fcc Cu(110) with a H coverage of 8.3 atoms/nm², randomly deposited and annealed (mean of 2 samples, 108 Å² surface cell) was studied in DFT (r2SCAN) (remark: the samples are probably one ordered structure), where its mean Cu-H bond length between added atoms and substrate equals 1.73 angstrom.